| Formula | Space group | Case | Method | Remark | Net spin moment of the cell [μB] | Largest spin moment on one atom [μB] |
|---|---|---|---|---|---|---|
| K3Ni2F7 | I4/mmm, No. 139 | cesium replacing potassium (9-fold site), 1 in every 6 substituted | AM05 | not the ground state | 8 | 1.687 |
| Sr2CoNbO6 | Fm-3m | neutral Nb-on-Co antisite, 40-atom cell | r²SCAN+rVV10 | - | 10 | 2.780 |
| PbCd3Se4 | Pm, No. 6 | arsenic replacing selenium (site 1 of 4), doped with 6.25% arsenic | r²SCAN+rVV10 | - | 0.926 | 0.146 |
| In5GaP4As2 | P3m1, No. 156 | neutral arsenic on the indium site (site 5 of 5), 36-atom host supercell | PBEsol | doubtful | 0.222 | 0.021 |